Calculated properties

[r²SCAN+rVV10] an NbOI2-type monolayer of NbOF2, uniform polarization reversal at fixed lattice, s is the path length over all atoms (remark: not checked against measurements): energy relative to the start at s = 0.12 Å = 0.3 meV per 8-atom cell, energy relative to the start at s = 0.26 Å = -3.9 meV per 8-atom cell, energy relative to the start at s = 0.35 Å = -4.8 meV per 8-atom cell, energy relative to the start at s = 0.49 Å = -5.7 meV per 8-atom cell, energy relative to the start at s = 0.61 Å = 2.4 meV per 8-atom cell, energy relative to the start at s = 0.69 Å = 0.1 meV per 8-atom cell
[RPBE] Co diffusion along the (11-22)[1-100] symmetric tilt grain boundary in hcp Ru (remark: the same calculation in r2SCAN missed its lab check): energy of the substitutional Co above the most stable state of Co there = 0.00 eV, energy of the pair of substitutional Co and a vacancy on Ru sites above the most stable state of Co there = 2.13 eV, energy of the Co interstitial or interstitialcy above the most stable state of Co there = 2.39 eV
[binary-encounter-Bethe (BEB) theory on G0W0 levels//ωB97X-D3(BJ)] gaseous Si(OMe)3(StBu), name: (tert-butanethiolato)trimethoxysilane (remark: not checked against measurements): total electron-impact ionization cross section at 10 eV = 0.195 Å², total electron-impact ionization cross section at 12 eV = 1.09 Å², total electron-impact ionization cross section at 15 eV = 4.20 Å², total electron-impact ionization cross section at 20 eV = 11.3 Å², total electron-impact ionization cross section at 30 eV = 21.9 Å², total electron-impact ionization cross section at 50 eV = 30.8 Å²
[ωB97M-V/SMD//B3LYP-D4] aqueous-phase acidic Si–Cl hydrolysis with H₃O⁺ in a Si(SiH₃)₃–Cl cluster representing silicon after halogen etching, 4 further explicit waters, etchant at 1 mol/L, associative path (remark: this method missed its lab check; probably too high, as the hydronium must stay beside the bond): gas-phase electronic part of the Gibbs energy barrier at 25 °C = 98.0 kJ/mol, continuum solvation part of the Gibbs energy barrier at 25 °C = -107.8 kJ/mol, zero-point part of the Gibbs energy barrier at 25 °C = 1.6 kJ/mol, thermal enthalpy part of the Gibbs energy barrier at 25 °C = -4.2 kJ/mol, entropic (-TΔS) part of the Gibbs energy barrier at 25 °C = 63.3 kJ/mol